Formula & Symmetry & Method & Lowest zone-centre optic mode frequency (negative when imaginary) [cm⁻¹] \\
\hline
PtNi$_{2}$Cu$_{2}$Al$_{5}$ & #156 & LDA & 74.54 \\
SnSiO$_{4}$ & #7 & MACE-MPA-0+D3(BJ) (machine-learned potential) & 77.34 \\
FeNi3ZnAl3 & P4mm & SevenNet-0 (machine-learned potential) & 89.57 \\
Zn$_{2}$SiO$_{4}$ & #55 & MACE-MPA-0 (machine-learned potential) & 54.63 \\
TiCrAlC & #164 & MACE-MPA-0 (machine-learned potential) & 97.22 \\
Ga$_{3}$PAsSb & #156 & PBEsol & 46.18 \\
AuCuSnBi & #156 & PET-OMat-S (machine-learned potential) & 61.38 \\
FeCoNi & P3m1 & PBEsol & 98.74 \\
CoPt$_{2}$Ni & #47 & EAM (force field) & 72.94 \\
TiNbO$_{4}$ & #113 & PBE & 105.8 \\
YSc$_{2}$AlN$_{4}$ & #160 & PET-MAD-S 1.6 (machine-learned potential) & 127.6 \\
Ti2HfCN2 & I4/mmm & PBE & 183.2 \\
ZnSnO$_{3}$ & #12 & PBE & 81.43 \\
HfTiC2 & P4/mmm & PET-MAD-S 1.6 (machine-learned potential) & 204.7 \\
V$_{2}$WGe$_{6}$ & #21 & PET-OMAD-S (machine-learned potential) & 118.8 \\
Ca$_{3}$SSe$_{2}$ & #187 & PET-OMat-S (machine-learned potential) & 71.49 \\